gaseous Lu(OH)2⁺, singlet, cation of: dihydroxolutetium
functional: ωB97X-D3(BJ)
ZPVE: 0.712 eV
smallest harmonic wavenumber: 147 cm⁻¹
highest harmonic vibrational frequency: 3951 cm⁻¹

gaseous MoSF, name: fluorosulfidomolybdenum
functional: ωB97X-D3(BJ)
ZPVE: 0.084 eV

gaseous Co(C2H4)⁺, triplet, cation of: (ethylene)cobalt
functional: ωB97X-D3(BJ)
ZPVE: 1.455 eV
smallest harmonic wavenumber: 320 cm⁻¹
highest harmonic vibrational frequency: 3239 cm⁻¹

gaseous ZrMe⁺, triplet, cation of: methylzirconium
functional: ωB97X-D3(BJ)
ZPVE: 0.888 eV
smallest harmonic wavenumber: 329 cm⁻¹
highest harmonic vibrational frequency: 3105 cm⁻¹

gaseous BCl2(O2CH)⁻, doublet, anion of: dichloro(formato)borane
functional: ωB97X-D3(BJ)
ZPVE: 0.793 eV
smallest harmonic wavenumber: 164 cm⁻¹
highest harmonic vibrational frequency: 2989 cm⁻¹

gaseous W(OH)4, name: tetrahydroxotungsten
functional: ωB97X-D3(BJ)
ZPVE: 1.459 eV

gaseous CaCl2, name: calcium dichloride
functional: ωB97X-D3(BJ)
ZPVE: 0.049 eV

gaseous RuO3, name: ruthenium trioxide
functional: ωB97X-D3(BJ)
ZPVE: 0.242 eV

gaseous Zr(OH)2⁺, doublet, cation of: dihydroxozirconium
functional: ωB97X-D3(BJ)
ZPVE: 0.708 eV
smallest harmonic wavenumber: 159 cm⁻¹
highest harmonic vibrational frequency: 3902 cm⁻¹

gaseous BCl2(NH2)⁺, doublet, cation of: aminodichloroborane
functional: ωB97X-D3(BJ)
ZPVE: 0.858 eV
smallest harmonic wavenumber: 150 cm⁻¹
highest harmonic vibrational frequency: 3534 cm⁻¹

gaseous TaCl4(OH)⁺, doublet, cation of: tetrachloro(hydroxo)tantalum
functional: ωB97X-D3(BJ)
ZPVE: 0.509 eV
smallest harmonic wavenumber: 35 cm⁻¹
highest harmonic vibrational frequency: 3872 cm⁻¹

gaseous BMe2(O2CH)⁻, doublet, anion of: (formato)dimethylborane
functional: ωB97X-D3(BJ)
remark: the ion is at best metastable
ZPVE: 2.706 eV

gaseous Si(vinyl)3⁻, singlet, anion of: trivinylsilicon
functional: ωB97X-D3(BJ)
ZPVE: 3.431 eV

gaseous SiPh(OMe)2⁻, singlet, anion of: dimethoxo(phenyl)silicon
functional: ωB97X-D3(BJ)
ZPVE: 4.762 eV

gaseous NbOBr2⁺, singlet, cation of: dibromooxoniobium
functional: ωB97X-D3(BJ)
ZPVE: 0.145 eV

gaseous PtOCl, name: chlorooxoplatinum
functional: ωB97X-D3(BJ)
remark: a ground state's spin is unsure
ZPVE: 0.088 eV

gaseous SnH(NH2)⁺, doublet, cation of: amidohydridotin
functional: ωB97X-D3(BJ)
ZPVE: 0.825 eV
smallest harmonic wavenumber: 264 cm⁻¹
highest harmonic vibrational frequency: 3676 cm⁻¹

gaseous HCS, name: thioformyl radical
functional: ωB97X-D3(BJ)
ZPVE: 0.325 eV

gaseous MnCl⁻, sextet, anion of: manganese monochloride
functional: ωB97X-D3(BJ)
ZPVE: 0.014 eV
vibrational wavenumber in the harmonic approximation: 223 cm⁻¹

gaseous SnI⁺, singlet, cation of: tin monoiodide
functional: ωB97X-D3(BJ)
ZPVE: 0.017 eV
vibrational wavenumber in the harmonic approximation: 267 cm⁻¹

gaseous RuMeCl⁻, quartet, anion of: chloro(methyl)ruthenium
functional: ωB97X-D3(BJ)
ZPVE: 0.930 eV
smallest harmonic wavenumber: 25 cm⁻¹
highest harmonic vibrational frequency: 3072 cm⁻¹

gaseous SiEt4⁺, doublet, cation of: tetraethylsilane
functional: ωB97X-D3(BJ)
ZPVE: 7.130 eV

gaseous GaH3(PH3), name: trihydrido(phosphine)gallium
functional: ωB97X-D3(BJ)
ZPVE: 1.291 eV
smallest harmonic wavenumber: 127 cm⁻¹
highest harmonic vibrational frequency: 2523 cm⁻¹

gaseous SiMe2(iBu)⁺, singlet, cation of: isobutyldimethylsilicon
functional: ωB97X-D3(BJ)
ZPVE: 5.353 eV

gaseous AlMe(NHtBu)⁻, singlet, anion of: (tert-butylamido)(methyl)aluminium
functional: ωB97X-D3(BJ)
ZPVE: 4.679 eV

gaseous CuCp⁻, doublet, anion of: (cyclopentadienyl)copper
functional: ωB97X-D3(BJ)
remark: a structure keeps a stray imaginary mode
ZPVE: 2.206 eV

gaseous Ta(OMe), name: methoxotantalum
functional: ωB97X-D3(BJ)
ZPVE: 1.129 eV
smallest harmonic wavenumber: 100 cm⁻¹
highest harmonic vibrational frequency: 3151 cm⁻¹

gaseous SO2Br2⁻, doublet, anion of: dibromodioxosulfur
functional: ωB97X-D3(BJ)
ZPVE: 0.264 eV
smallest harmonic wavenumber: 60 cm⁻¹
highest harmonic vibrational frequency: 1363 cm⁻¹

gaseous AcOH, name: acetic acid
functional: ωB97X-D3(BJ)
ZPVE: 1.696 eV
smallest harmonic wavenumber: 81 cm⁻¹
highest harmonic vibrational frequency: 3796 cm⁻¹

gaseous Rh(MeCp)(cod)⁺, doublet, cation of: (1,5-cyclooctadiene)(methylcyclopentadienyl)rhodium
functional: ωB97X-D3(BJ)
ZPVE: 8.126 eV

gaseous CuCl(PMe3)⁺, doublet, cation of: chloro(trimethylphosphine)copper
functional: ωB97X-D3(BJ)
ZPVE: 3.175 eV

gaseous CuCp(PF3)⁺, doublet, cation of: (cyclopentadienyl)(trifluorophosphine)copper
functional: ωB97X-D3(BJ)
ZPVE: 2.498 eV